Calculated properties

Cu12Mo3O16(SO4)5 [Pm, #6]
functional: DFT (r2SCAN)
hole mass (along b): 1.2 m_e

NaSr3SbO6 [R-3c, #167]
functional: DFT (r2SCAN)
hole mass (in the ab plane): 3.3 m_e
hole mass (along c): 2.5 m_e

BaSrLaNbO6 [P222]
functional: DFT (r2SCAN)
hole mass (along a): 5.5 m_e
hole mass (along c): 5.8 m_e
hole mass (along b): 6.9 m_e

SrMnF6 [R-3, #148]
functional: r2SCAN+U
hole mass (in the ab plane): 6.5 m_e
hole mass (along c): 6.2 m_e

CsLaGeSe4 [P21]
functional: r2SCAN+rVV10
hole mass (along b): 0.26 m_e
hole mass (at 2° from a): 3.1 m_e
hole mass (at 2° from the normal to the ab plane): 14 m_e

MnIn5Br8 [R3m, #160]
functional: r2SCAN+U+rVV10
hole mass (in the ab plane): 4.9 m_e
hole mass (along c): 9.3 m_e

TmCrO4 [I4122]
functional: r2SCAN+U
hole mass (in the ab plane): 8.5 m_e
hole mass (along c): 2.5 m_e

FrRb4I5 [R-3m, #166]
functional: r2SCAN+rVV10
hole mass (in the ab plane): 3.0 m_e
hole mass (along c): 5.4 m_e